Simulation summary

FeCoNi6 (space group P4/mmm) was studied in WC, where its net magnetic moment μ equals 1.0 Bohr magnetons per atom.